Q: What does r2SCAN give for orthorhombic Pd₆Cu₅Zn in Cmmm?
A: The Im ε_inter at ħω = 0.5 eV is 18, the Im ε_inter at ħω = 0.75 eV is 21, the Im ε_inter at ħω = 1 eV is 18, the Im ε_inter at ħω = 1.25 eV is 28, the Im ε_inter at ħω = 1.5 eV is 28 and the Im ε_inter at ħω = 2 eV is 20.

Task: estimate the r2SCAN result for CuNi2Se4 in Fd-3m.
Answer: Im ε_inter at ħω = 0.5 eV 65, Im ε_inter at ħω = 0.75 eV 29, Im ε_inter at ħω = 1 eV 26, Im ε_inter at ħω = 1.25 eV 20, Im ε_inter at ħω = 1.5 eV 17 and Im ε_inter at ħω = 2 eV 16

Task: estimate the r2SCAN result for monoclinic Ca₂Ir₂ZnGe₃ in Cm.
Answer: Im ε_inter at ħω = 0.5 eV 56, Im ε_inter at ħω = 0.75 eV 40, Im ε_inter at ħω = 1 eV 30, Im ε_inter at ħω = 1.25 eV 24, Im ε_inter at ħω = 1.5 eV 21 and Im ε_inter at ħω = 2 eV 13

Task: estimate the r2SCAN+rVV10 result for monoclinic La₄As₂PTe in P2/m.
Answer: Im ε_inter at ħω = 0.5 eV 2.8, Im ε_inter at ħω = 0.75 eV 0.51, Im ε_inter at ħω = 1 eV 0.25, Im ε_inter at ħω = 1.25 eV 0.62, Im ε_inter at ħω = 1.5 eV 2.0 and Im ε_inter at ħω = 2 eV 6.2

Q: What does r2SCAN give for tetragonal Mg₂Pd₅InSi₂ in P4/mbm?
A: The Im ε_inter at ħω = 0.5 eV is 88, the Im ε_inter at ħω = 0.75 eV is 55, the Im ε_inter at ħω = 1 eV is 40, the Im ε_inter at ħω = 1.25 eV is 26, the Im ε_inter at ħω = 1.5 eV is 14 and the Im ε_inter at ħω = 2 eV is 12.

Task: estimate the r2SCAN result for tetragonal YCu₆Ge₂ in P4/mmm.
Answer: Im ε_inter at ħω = 0.5 eV 85, Im ε_inter at ħω = 0.75 eV 42, Im ε_inter at ħω = 1 eV 27, Im ε_inter at ħω = 1.25 eV 20, Im ε_inter at ħω = 1.5 eV 18 and Im ε_inter at ħω = 2 eV 14

Task: estimate the r2SCAN+rVV10 result for monoclinic Sr₃Rh₂Sb₄ in C2/m.
Answer: Im ε_inter at ħω = 0.5 eV 37, Im ε_inter at ħω = 0.75 eV 27, Im ε_inter at ħω = 1 eV 26, Im ε_inter at ħω = 1.25 eV 21, Im ε_inter at ħω = 1.5 eV 19 and Im ε_inter at ħω = 2 eV 12

Q: What does r2SCAN give for rhombohedral LaHfAs₂ in R3̄m?
A: The Im ε_inter at ħω = 3 eV is 9.5 and the Im ε_inter at ħω = 5 eV is 11.